Calculated properties

Compound, Symmetry, System, Functional, Calculated least direct gap [eV]
CsSc2Hf2N5, C2/m, spin-unpolarized, r²SCAN+rVV10, 0.49